Compound, System, Theory, Remark, ¹⁷O quadrupolar coupling constant C_Q [MHz]
InGaZnO4 quenched into the amorphous state at 3 K ps⁻¹, "O atom (bonded to 1 In and 2 Ga; 2.89 Å from the defect) at an O vacancy holding one H (charge -1; as H on metal; the missing O was bonded to 1 In, 1 Ga and 2 Zn; nearest metals Ga at 1.2 Å, Ga at 1.7 Å, Ga at 2.8 Å, Zn at 3.0 Å and In at 3.3 Å)", HSE06 on r2SCAN geometries, "such values missed their lab check; a learned potential made the glass; it may ionize in a larger cell; metals trap two of the electrons, and in HSE06 such forms are almost never as stable as charge +1", 5.85